DFT results

- Ca$_{3}$AsCl$_{3}$ (space group Pm$\bar{3}$m): LDA calculated minimum direct energy gap 1.563 eV